Task: estimate the band alignment (HSE06, as a correction to r²SCAN) result for the (100) facet of perovskite neodymium scandate (against: InP) (remark: 4f levels left out).
Answer: barrier for electrons from InP by HSE06 3.31 eV, barrier for holes from InP by HSE06 1.49 eV and limiting barrier from InP by HSE06 at the most stable face 1.49 eV

Task: estimate the band alignment (HSE06, as a correction to r²SCAN+rVV10) result for the (100) facet of potassium lithium magnesium telluride KLiMgTe$_2$ (I$\bar{4}$m2, no. 119) (against: InP).
Answer: barrier for electrons from InP by HSE06 1.89 eV, barrier for holes from InP by HSE06 -0.31 eV and limiting barrier from InP by HSE06 -0.31 eV